Simulation summary

4H-SiC (P63mc), interstitial C next to interstitial O, 4H polytype, charge -2, on the C site with 4 Si at 1.88 to 1.90 Å
functional: r2SCAN meta-GGA
remark: such values missed their lab check; the frozen core may make Si's shifts 10 to 20% too large
initial-state Si 2p binding-energy shift from the perfect crystal (one atom 2.0 Å from the defect's centre): -0.93 eV
initial-state Si 2p binding-energy shift from the perfect crystal (one atom 2.1 Å from the defect's centre, the lower in value of 2 sorts there): -1.46 eV
initial-state Si 2p binding-energy shift from the perfect crystal (one atom 2.1 Å from the defect's centre, the higher in value of 2 sorts there): -0.92 eV
initial-state Si 2p binding-energy shift from the perfect crystal (one atom 2.3 Å from the defect's centre): -0.67 eV
initial-state Si 2p binding-energy shift from the perfect crystal (one atom 2.5 Å from the defect's centre, the lower in value of 2 sorts there): -0.75 eV
initial-state Si 2p binding-energy shift from the perfect crystal (one atom 2.5 Å from the defect's centre, the higher in value of 2 sorts there): -0.65 eV